DFT results

Calculations on barium metatantalate (P4/mmm) with r2SCAN yield a principal component of the electric field gradient at the barium site of -0.22 ×10²¹ V/m², an EFG asymmetry (Ba) of 0.00, a magnitude of CQ(Ba) of 1.25 MHz, a frequency of the uppermost Ba NQR line of 0.624 MHz, a principal component of the electric field gradient at the tantalum site of 4.38 ×10²¹ V/m² and an EFG asymmetry (Ta) of 0.00.